| Crystal | System | Method | Remark | ²⁹Si isotropic hyperfine coupling constant [MHz] | A_dip(²⁹Si) (A∥ = A_iso + 2A_dip) [MHz] |
|---|---|---|---|---|---|
| diamond cubic silicon | S on a lattice site complexed with the C interstitial, charge +1, spin 1/2, about Cs symmetry, nucleus: Si with 4 Si at 2.35 to 2.36 Å, 3.37 Å from the atom with the most spin, mean of 2 alike | HSE | the isotropic part lacks core polarization | -23.5 | -5.07 |
| β-silicon nitride | Ti substituting for Si complexed with a N-site vacancy, charge -3, spin 1, on the N site with 3 Si at a mean 1.74 Å, about Cs symmetry, nucleus: Si with 3 N at 1.79 to 1.84 Å and 1 Ti at 2.48 Å, 2.48 Å from the atom with the most spin, mean of 2 alike | HSE | the ground state is unsure; the isotropic part lacks core polarization | 63.8 | -2.41 |